Formula	Case	Functional	Remark	Result
amorphous InGaZnO4 of low density (4.75 g/cm³)	O atom (bonded to 3 Ga at 1.90 to 1.97 Å), defect-free, quenched sample 1	DFT-r2SCAN	such values missed their lab check; a learned potential made the glass	¹⁷O QCC (C_Q) 5.09 MHz; η (EFG) 0.22
amorphous indium gallium zinc oxide with an atomic ratio of In:Ga:Zn = 4:1:1	O atom (neighbours Ga at 1.90 Å (which has 4 O), In at 2.23 Å (5 O), In at 2.26 Å (6 O), In at 2.28 Å (6 O); 3.59 Å from the defect) at an O vacancy holding one H (charge -1; as H on metal; the missing O was bonded to 1 In and 2 Ga; nearest metals Zn at 1.7 Å, In at 1.8 Å, In at 2.3 Å, In at 2.4 Å and Ga at 3.5 Å)	LAK on r²SCAN geometries	such values missed their lab check; a learned potential made the glass; metals trap two of the electrons, and in HSE06 such forms are almost never as stable as charge +1	¹⁷O QCC (C_Q) 2.04 MHz; η (EFG) 0.17
amorphous In-Ga mixed oxide with a molar In-to-Ga ratio of 1:2	O atom (bonded to 2 In and 1 Ga; 2.77 Å from the defect) at interstitial H (charge +1; as a hydroxyl; nearest metals Ga at 2.3 Å, In at 2.5 Å, In at 2.5 Å, Ga at 2.7 Å and Ga at 2.9 Å)	DFT-r2SCAN	such values missed their lab check; a learned potential made the glass	¹⁷O QCC (C_Q) 5.88 MHz; η (EFG) 0.35
amorphous indium gallium zinc oxide with an atomic ratio of In:Ga:Zn = 4:2:3	O atom (bonded to 2 In and 1 Zn; 3.82 Å from the defect) at interstitial H (charge -1; as a hydroxyl; nearest metals Zn at 2.3 Å, Ga at 2.3 Å, Zn at 2.6 Å, Zn at 2.7 Å and In at 2.7 Å)	DFT-r2SCAN	such values missed their lab check; a learned potential made the glass; metals trap two of the electrons, and in HSE06 such forms are almost never as stable as charge +1	¹⁷O QCC (C_Q) 5.76 MHz; η (EFG) 0.33
amorphous In-Ga oxide (In:Ga = 3:1)	O atom (neighbours In at 2.04 Å (which has 4 O), In at 2.07 Å (5 O), In at 2.07 Å (5 O); 2.55 Å from the defect) at an O vacancy holding one H (charge +1; as H on metal; the missing O was bonded to 2 In and 1 Ga; nearest metals Ga at 1.8 Å, In at 2.6 Å, In at 2.6 Å, Ga at 2.9 Å and In at 3.6 Å)	HSE06 on r²SCAN geometries	such values missed their lab check; a learned potential made the glass	¹⁷O QCC (C_Q) 7.08 MHz; η (EFG) 0.41
amorphous indium gallium zinc oxide with an atomic ratio of In:Ga:Zn = 2:1:1	O atom (bonded to 3 Ga; 3.43 Å from the defect) at an O vacancy holding one H (charge +1; as H on metal; the missing O was bonded to 2 In, 1 Ga and 1 Zn; nearest metals In at 2.1 Å, Zn at 2.2 Å, In at 2.2 Å, Ga at 2.5 Å and Zn at 3.0 Å)	LAK on r²SCAN geometries	such values missed their lab check; a learned potential made the glass	¹⁷O QCC (C_Q) 4.77 MHz
amorphous indium gallium zinc oxide with an atomic ratio of In:Ga:Zn = 5:1:3	O atom (bonded to 2 In and 2 Ga; to 2 In and 1 Ga without the defect; 3.47 Å from the defect) at an O vacancy (charge +2; the missing O was bonded to 1 Ga and 2 Zn; nearest metals Zn at 2.4 Å, Ga at 2.5 Å, Zn at 2.7 Å, Zn at 3.0 Å and Zn at 3.4 Å)	HSE06 on r²SCAN geometries	such values missed their lab check; a learned potential made the glass; includes a lasting rearrangement of the glass	¹⁷O QCC (C_Q) 1.60 MHz
amorphous In-Ga mixed oxide with a molar In-to-Ga ratio of 1:1	O atom (bonded to 3 In; to 3 In and 1 Ga without the defect; 3.00 Å from the defect) at an O vacancy (charge +2; the missing O was bonded to 2 In and 1 Ga; nearest metals Ga at 2.5 Å, In at 2.5 Å, In at 2.6 Å, Ga at 2.7 Å and In at 3.4 Å)	DFT-r2SCAN	such values missed their lab check; a learned potential made the glass	¹⁷O QCC (C_Q) -3.02 MHz; η (EFG) 0.62
amorphous Ga2O3	O atom (bonded to 3 Ga; 3.39 Å from the defect) (the higher in coupling of 2 such) at interstitial H (charge -1; as a hydroxyl; nearest metals Ga at 2.0 Å, Ga at 2.5 Å, Ga at 2.5 Å, Ga at 3.1 Å and Ga at 3.7 Å)	DFT-r2SCAN	such values missed their lab check; a learned potential made the glass; metals trap two of the electrons, and in HSE06 such forms are almost never as stable as charge +1	¹⁷O QCC (C_Q) 5.74 MHz; η (EFG) 0.21
amorphous indium gallium zinc oxide with an atomic ratio of In:Ga:Zn = 3:1:2	O atom (bonded to 3 In and 1 Zn; 3.72 Å from the defect) at interstitial H (charge -1; as a hydroxyl; nearest metals Ga at 2.4 Å, In at 2.6 Å, In at 2.7 Å, Zn at 3.3 Å and In at 3.6 Å)	HSE06 on r²SCAN geometries	such values missed their lab check; a learned potential made the glass; it may ionize in a larger cell; metals trap two of the electrons, and in HSE06 such forms are almost never as stable as charge +1	¹⁷O QCC (C_Q) 4.35 MHz
amorphous indium gallium zinc oxide with an atomic ratio of In:Ga:Zn = 5:1:6	O atom (bonded to 2 In and 2 Zn; 2.74 Å from the defect) at an O vacancy holding one H (charge -1; as H on metal; the missing O was bonded to 3 In; nearest metals In at 1.9 Å, In at 2.2 Å, In at 2.4 Å, In at 2.5 Å and Ga at 3.6 Å)	LAK on r²SCAN geometries	such values missed their lab check; a learned potential made the glass; it may ionize in a larger cell; metals trap two of the electrons, and in HSE06 such forms are almost never as stable as charge +1; includes a lasting rearrangement of the glass	¹⁷O QCC (C_Q) 1.06 MHz
amorphous indium gallium zinc oxide with an atomic ratio of In:Ga:Zn = 1:3:2	O atom (bonded to 1 In and 2 Ga; 2.14 Å from the defect) at an O vacancy holding two H (charge +2; as one H on metal and a hydroxyl; the missing O was bonded to 2 Ga and 1 Zn; nearest metals Ga at 1.9 Å, Ga at 2.0 Å, Zn at 2.9 Å, Ga at 3.3 Å and Ga at 3.3 Å)	HSE06 on r²SCAN geometries	such values missed their lab check; a learned potential made the glass	¹⁷O QCC (C_Q) 4.93 MHz
amorphous indium gallium zinc oxide with an atomic ratio of In:Ga:Zn = 1:1:2	O atom (bonded to 2 Ga and 1 Zn; to 1 In, 2 Ga and 1 Zn without the defect; 3.96 Å from the defect) at interstitial H (charge -1; as a hydroxyl; nearest metals Zn at 2.3 Å, Zn at 2.4 Å, In at 2.5 Å, Zn at 2.8 Å and Zn at 3.1 Å)	LAK on r²SCAN geometries	such values missed their lab check; a learned potential made the glass; metals trap two of the electrons, and in HSE06 such forms are almost never as stable as charge +1	¹⁷O QCC (C_Q) 4.53 MHz
amorphous indium gallium zinc oxide with an atomic ratio of In:Ga:Zn = 2:2:1	O atom (bonded to 3 Ga; 3.86 Å from the defect) at interstitial H (charge -1; as a hydroxyl; nearest metals Zn at 2.3 Å, Ga at 2.4 Å, Ga at 2.4 Å, In at 2.8 Å and In at 2.9 Å)	HSE06 on r²SCAN geometries	such values missed their lab check; a learned potential made the glass; it may ionize in a larger cell; metals trap two of the electrons, and in HSE06 such forms are almost never as stable as charge +1	¹⁷O QCC (C_Q) 4.31 MHz
amorphous In-Ga-Zn oxide (In:Ga:Zn = 1:3:6)	O atom (bonded to 4 Zn; 2.65 Å from the defect) at an O vacancy holding one H (charge +1; as H on metal; the missing O was bonded to 2 Ga and 2 Zn; nearest metals Ga at 1.8 Å, Ga at 2.3 Å, Zn at 2.3 Å, Zn at 2.5 Å and Zn at 3.2 Å)	LAK on r²SCAN geometries	such values missed their lab check; a learned potential made the glass	¹⁷O QCC (C_Q) -2.39 MHz
amorphous In-Zn mixed oxide with a molar In-to-Zn ratio of 1:5	O atom (bonded to 2 In and 2 Zn; 2.43 Å from the defect) at an O vacancy (charge +2; the missing O was bonded to 3 In; nearest metals In at 2.1 Å, In at 2.3 Å, In at 2.9 Å, Zn at 2.9 Å and Zn at 3.1 Å)	DFT-r2SCAN	such values missed their lab check; a learned potential made the glass; includes a lasting rearrangement of the glass	¹⁷O QCC (C_Q) 4.25 MHz; η (EFG) 0.61